Simulation summary

A two-dimensional (2D) nanosheet of TaS2 (-1.2% uniaxial strain in its plane, at right angles to a shortest lattice vector) was studied in DFT-r2SCAN, where its vacuum work function equals 6.0 eV.
A two-dimensional (2D) nanosheet of SnGeBi4Se8 (+2% biaxial strain in its plane) was studied in DFT (LDA) (remark: doubtful), where its vacuum work function equals 5.9 eV.
A two-dimensional (2D) nanosheet of SnZrSe4 was studied in r2SCAN+rVV10, where its vacuum work function equals 6.2 eV.
Within DFT (LDA), a two-dimensional (2D) nanosheet of Nb2S3Te (-1.6% uniaxial strain along a shortest lattice vector) (remark: doubtful) is found to have a vacuum work function of 5.9 eV.